First-principles data

Task: estimate the a collision-limit estimate on r²SCAN-D4//PBE0-D3(BJ) result for the gas-phase reaction SeMe(OMe) → SeMe + OMe (remark: not checked against measurements).
Answer: log10 of an upper bound on the high-pressure rate constant in s⁻¹ at 200 °C -4.4, log10 of an upper bound on the high-pressure rate constant in s⁻¹ at 300 °C -0.6 and log10 of an upper bound on the high-pressure rate constant in s⁻¹ at 400 °C 2.2

Q: What does r²SCAN give for an O atom (bonded to 2 In and 1 Ga; 3.39 Å from the defect) at an O vacancy holding one H (charge +1; as H on metal; the missing O was bonded to 2 In and 1 Ga; nearest metals Ga at 1.8 Å, In at 2.6 Å, In at 2.6 Å, Ga at 2.9 Å and In at 3.6 Å) in amorphous oxide of In and Ga in the atomic ratio 3:1 (remark: not checked against measurements; a learned potential made the glass; without the cell's charged background, about 0.2 eV higher per unit of positive charge; with the core hole its sign may differ)?
A: The initial-state ΔBE(O 1s) vs. the O mean in the defect-free film is 0.09 eV and the change in the atom's initial-state O 1s binding energy on introducing the defect is 0.15 eV.

Task: estimate the r²SCAN+rVV10 result for tetragonal (P42/nmc) Hf0.5Zr0.5O2 with Ga on 6.25% of the cation sites and compensating vacancies on 1.56% of the O sites (clamped to the polar phase's (001) plane at -1% biaxial strain, in its own lowest orientation, one quasi-random Hf15Zr15Ga2O63 cell).
Answer: cell volume per cation 32.78 Å³ and mean in-plane stress (tensile positive) -3.3 GPa

Task: estimate the HSE06 ΔSCF result for the mean line of the regular O atoms inside the amorphous SiO2 in a stack of a-SiO2 on (010)-oriented β-Ga2O3 (remark: one small model of the interface; includes this model's interface dipole).
Answer: ΔE_B(O 1s) relative to the average inside β-Ga2O3 1.02 eV

Task: estimate the transition-state theory on rev-vdW-DF2//r²SCAN+rVV10 result for the reaction GaMe3 → C3H8Ga* + H* (by C-H scission, with the H going to the surface's N; GaMe3 = trimethylgallium) on bare TiN(100) surface (surface cell area 1.16 nm², p = 10 Pa) (remark: this method missed its lab check on sticking probabilities; the product can fall back, so it assumes a further step that takes 1 s; with estimated vibrations).
Answer: log10(net TOF / s⁻¹) at 150 °C, without competing reactions -15.6, log10(net TOF / s⁻¹) at 250 °C, without competing reactions -15.5, log10(net TOF / s⁻¹) at 350 °C, without competing reactions -15.4 and log10(net TOF / s⁻¹) at 450 °C, without competing reactions -15.3

Q: What does rev-vdW-DF2 give for gaseous In2Br6 in the saturated vapor over solid InBr3 (layered form in space group C2/m, primitive cell containing 2 formula units) (remark: this method missed its lab check on differences between like compounds; melting and decomposition are ignored; the volume may be wrong, to judge by measurements; this functional's sublimation energies depend on the pseudopotentials)?
A: The gas-phase mole fraction at the 1 Torr saturation temperature is 0.29.

Task: estimate the r²SCAN-D4//ωB97X-D3(BJ) result for the gas-phase dissociation Hf(NMe2)2 → Hf(NMe2) + NMe2 (remark: not checked against measurements).
Answer: BDE at 0 K 3.69 eV

Q: What does optB86b-vdW give for a stack of two identically oriented PtSe2 monolayers in the AbC BcA arrangement (stacking written from the bottom layer up, anion sites capitalized) (remark: not checked against measurements)?
A: The interlayer shear frequency ω_S in the rigid-layer model is 11.5 cm⁻¹ and the rigid-layer breathing mode frequency is 26.3 cm⁻¹.

Task: estimate the optB88-vdW//rev-vdW-DF2 result for H2* → 2 H* on N(CH3)2-precovered Mo(110) (4.5 N(CH3)2/nm²) (cell cross-section 1.12 nm^2) (remark: the same calculation in rev-vdW-DF2 missed its lab check on clean surfaces' barriers; it may split as it lands; the layer rearranges into a higher form than its reference, and a lower one may exist; no saddle, as the path falls straight to the products).
Answer: top of the proposed energy profile, referenced to the adsorbed reactant 0.11 eV

Q: What does r²SCAN ΔSCF give for the O self-interstitial adjacent to H in an interstitial position (O_{i}–H_{i}) in alpha-quartz SiO2 (charge +1, atom: O with 1 O at 1.46 Å and 2 Si at 1.75 to 1.76 Å, bonded to the defect's own O) (remark: such values missed their lab check; less sure, as charge may have moved towards the hole)?
A: The ΔE_B(O 1s) relative to the perfect crystal is 4.00 eV and the screening contribution to the O 1s binding-energy shift with respect to the pristine crystal is -0.75 eV.

Q: What does r²SCAN give for 1/2[1-10](111) slip in nickel silicide NiSi2 (space group Fm-3m, No. 225) (interplanar spacing at the slip plane 1.55 Å, 3% compressive strain normal to the slip plane, work against the constant normal stress included) (remark: not checked against measurements)?
A: The unstable stacking fault energy γ_usf with in-plane relaxation also allowed is 1101 mJ/m² and the fractional slip displacement at the energy maximum, with lateral as well as normal relaxation is 0.68.

Q: What does rev-vdW-DF2 give for CHCC on Si-terminated CoSi2(111) (remark: this method missed its lab check)?
A: The formation energy with CH4(g) and H2(g) as reference states is 5.07 eV.